DFT results

Within PET-MAD-S 1.6 (machine-learned potential), monoclinic HfTi2C3 (C2/m, no. 12) (uniaxial ε_[100] = +2%, ε_⊥ = 0) is found to have an E_strained − E_unstrained of 5.930 meV/atom and a uniaxial tensile stress (negative in compression) of 8.611 GPa.
Within PET-OMAD-S+D3(BJ) (machine-learned potential), trigonal ordered AlSe0.75S0.25 (P3m1, no. 156) (biaxially strained by -1.5% in the (0001) plane) is found to have an E_strained − E_unstrained of 3.927 meV/atom and an average in-plane normal stress (+ tensile, − compressive) of -1.919 GPa.